silicon-I, substitutional B atom complexed with a substitutional S atom, charge 0, C3v symmetry; RPBE at r2SCAN's lattice; mean bond length d_B–Si from the defect B to its 3 nearest Si atoms (64-atom host supercell, 1×1×1 k-mesh) 2.027 angstrom; mean bond length d_S–Si from the defect S to its 3 nearest Si atoms (64-atom host supercell, 1×1×1 k-mesh) 2.353 angstrom